Calculated properties

When the etch step (*O)SiF3 + CHF3(g) → *OCHF2 + SiF4(g) (CHF3 breaking the last Si-O back bond; once the site has reacted with 2 HF) on amorphous SiO₂ with a surface OH concentration of 4.1 × 10¹⁴ cm⁻² (reacting Si initially has nearest neighbors F at 1.56, 1.57 and 1.57 Å and O at 1.60 Å and loses its bond to the one at 1.60 Å, 1.45 nm² cell) is calculated with rev-vdW-DF2//r2SCAN+rVV10 (remark: not checked against measurements; one patch of a glass that a learned potential made; one site of one small amorphous model; the surface is metastable, as it has a lower form), the adsorption energy of the pre-reaction complex (negative if exothermic) is -0.26 eV, the E(separated products) − E(separated reactants) is 0.17 eV, the ΔE on going from isolated reactants to isolated products at the preferred site among those tested is -0.14 eV and the reaction energy before product desorption (relative to isolated reactants) is -0.07 eV.